[PBE+D3] zinc aluminum nitride Zn3Al2N4 (C2/c) (remark: doubtful: it includes the strain energy of another functional's geometry): formation energy per atom = -0.51 eV/atom
[DFT-r2SCAN] TiNbSi4 (F222): formation energy per atom = -0.54 eV/atom
[PBE+D3(BJ)] BiI6Sb (R3), 2D form, 1 monolayer: formation energy per atom = -0.66 eV/atom
[DFT-PBE] alpha-quartz O2Si (remark: doubtful: it includes the strain energy of another functional's geometry): formation energy per atom = -2.68 eV/atom [observed: formation enthalpy = -3.149 eV/atom (low-temperature quartz, 298 K)]
[DFT-PBEsol] tin oxide SnO2 (P3_121) (remark: doubtful: it includes the strain energy of another functional's geometry): formation energy per atom = -1.30 eV/atom [observed: SnO2 (P42/mnm): formation enthalpy = -580.8 kJ/mol, or -2.0066 eV/atom (298 K, combustion calorimetry)]
[MACE-MPA-0 (machine-learned potential)] hafnium telluride HfTe2 (P-3m1), 2D form, 1 monolayer (remark: doubtful: it includes the strain energy of another functional's geometry): formation energy per atom = -0.84 eV/atom
[DFT-r2SCAN] Cs2AgInCl2F4 (I4/mmm): formation energy per atom = -2.27 eV/atom
[RPBE] intermetallic ScVAl2 (Pmmm) (remark: doubtful: it includes the strain energy of another functional's geometry): formation energy per atom = -0.24 eV/atom
[DFT-r2SCAN] Al2Ga3NP4 (R3m): formation energy per atom = -0.52 eV/atom
[DFT-PBE] Pt2Mo-type MoNi2 (Immm) (remark: doubtful: it includes the strain energy of another functional's geometry): formation energy per atom = -0.08 eV/atom
[revPBE] rutile HfO2 (P4_2/mnm): formation energy per atom = -3.37 eV/atom [observed: HfO2 (monoclinic, P21/c): formation enthalpy = -1144.7 kJ/mol (298 K)]
[DFT (LDA)] beta-Pt2Si (remark: doubtful: it includes the strain energy of another functional's geometry): formation energy per atom = -0.66 eV/atom [observed: Pt2Si (I4/mmm): formation enthalpy = -213.4 kJ/mol, or -0.73719 eV/atom]
[DFT (LDA)] ordered In0.4Ga0.4Al0.2P (R3m) (remark: doubtful: it includes the strain energy of another functional's geometry): formation energy per atom = -0.35 eV/atom
[MACE-MPA-0 (machine-learned potential)] TaNbN2 (P-3m1): formation energy per atom = -1.02 eV/atom
[r2SCAN+rVV10] ordered Cd0.25Mg0.5Zn0.25S0.75Se0.25 (Cm): formation energy per atom = -1.24 eV/atom
[PET-OMAD-S (machine-learned potential)] wurtzite InP: formation energy per atom = -0.20 eV/atom [observed: InP (F-43m): formation enthalpy = -88.7 kJ/mol (298 K)]